- Cs2Zn3N2S (P-1): DFT (r2SCAN) magnetic moment 0.00 μB/atom
- Ba3CdOs2O9 (P-3m1): DFT (r2SCAN) magnetic moment 0.00 μB/atom
- RbBi2F7 (C2/m): DFT (r2SCAN) magnetic moment 0.00 μB/atom
- Cs2Zn3Nb2S9 (P1): DFT (r2SCAN) magnetic moment 0.00 μB/atom
- KHSO4 (P41): DFT (r2SCAN) magnetic moment 0.00 μB/atom
- LiMn2F6 (P42nm): r2SCAN+U magnetic moment 0.00 μB/atom
- RbAs4O6I (P6/mmm): r2SCAN+rVV10 magnetic moment 0.00 μB/atom
- Cs2CrCl6 (I4/mmm): r2SCAN+U (remark: the magnetic order is undecided) magnetic moment 0.00 μB/atom
- MnV2N3 (P-62m): DFT (r2SCAN) magnetic moment 0.32 μB/atom
- AgHgSbS3 (Cmc21): DFT (r2SCAN) magnetic moment 0.00 μB/atom
- Ni3Zr4S8 (P3m1): DFT (r2SCAN) magnetic moment 0.00 μB/atom
- Hf2N2Te (I4/mmm): DFT (r2SCAN) magnetic moment 0.00 μB/atom
- KCoCl3 (C2/c): r2SCAN+rVV10 magnetic moment 0.00 μB/atom
- MnBr2 (I-42d): r2SCAN+rVV10 magnetic moment 0.00 μB/atom
- Y2MgFe3 (R-3m): DFT (r2SCAN) magnetic moment 0.00 μB/atom
- Lu6Co22P (Fm-3m): DFT (r2SCAN) magnetic moment 1.13 μB/atom